Calculated properties

Compound	System	Theory	Remark	Free energy rise between the two structures that determine the ωB97M-V barrier (25 °C) [kJ mol⁻¹]
aqueous Sn-O scission with H3PO4 as the etching species (Sn(OH)3-OSn(OH)3 cluster for SnO2)	1 explicit waters added, 1 mol/L etchant, incoming group attaches to the metal first	B3LYP-D4/C-PCM	this method missed its lab check; rough, as its top isn't a saddle; the metal has fewer neighbors than in many solids, so may react far more easily than its film; the metal may hold too few waters; ωB97M-V's barriers on metals are below measured ones; forms with a further bridge, which can be much lower, were left out	26.1
aqueous Si-Ge scission with HF as the etching species (Si(OH)3-Ge(GeH3)3 cluster for SiGe)	plus 3 explicit H2O, etchant conc. 1 M, proceeding associatively	B3LYP-D4/C-PCM	this method missed its lab check; ωB97M-V's barriers for Ge and SiGe are far above those from measured etch rates	60.3
the aqueous cleavage of the Hf-N bond of HfF3-NH2 (a cluster model of the oxidised surface of a nitride of Hf) by H3PO4	3 further explicit waters, etchant at 1 mol/L, a path on which the metal first binds the new group	B3LYP-D4/C-PCM	this method missed its lab check; the metal has fewer neighbors than in many solids, so may react far more easily than its film; the metal may hold too few waters; ωB97M-V's barriers on metals are below measured ones	58.8
aqueous cleavage of the Si-H bond of SiH2(CH3)-H (a cluster model of hydrogen-rich SiC or SiCO) by HF	adduct-free direct pathway, 1 M etchant, 3 added explicit waters	B3LYP-D4/C-PCM	this method missed its lab check	111.2